crystal & system & theory & remark & ¹⁷O quadrupolar coupling constant C_Q [MHz] & electric-field-gradient (EFG) asymmetry η \\
\hline
a-InGaZnO$_4$ & O atom (bonded to 1 In, 1 Ga and 1 Zn; 3.85 Å from the defect) at an O vacancy holding two H (charge 0; as two H on metals; the missing O was bonded to 2 In and 1 Zn; nearest metals In at 2.0 Å, In at 2.4 Å, Zn at 3.2 Å, Ga at 3.3 Å and Ga at 3.6 Å) & DFT (r2SCAN) & such values missed their lab check; a learned potential made the glass & 4.87 & 0.75 \\